First-principles data

Calculations on one CO molecule in methyl-terminated OSG (SiCOH) with Me/Si ≈ 0.33 (Si30C10O55H30 cell) (at the bottleneck in one periodic cell, closest contact 2.41 Å between O of the gas and H of the glass, opening centred 1.69 Å from the nearest atom of the undisturbed structure) with PBE0-D3(BJ) on r²SCAN+rVV10 geometries (remark: not checked against measurements; the glass is a bond-switching model) yield a percolation barrier for permeation through the glass, measured from the free gas of 0.45 eV.

With r²SCAN+rVV10, we obtain for one N2 molecule in a-C:H with a hydrogen content of 36 at.% (simulation cell C96H54) (site: one cell's bottleneck, ring: 21 C, center to nearest atom of undisturbed glass: 1.34 Å, shortest contact: N–H 2.03 Å) (remark: not checked against measurements; the glass is a bond-switching model; for the intact gas, which may also react with the glass) a percolation barrier for permeation through the glass, measured from the free gas of 1.38 eV, a migration barrier from the lowest-energy site to the highest saddle point on the most favorable path through the glass of 1.73 eV and a permeation-barrier zero-point correction ΔE_ZPE of 0.05 eV.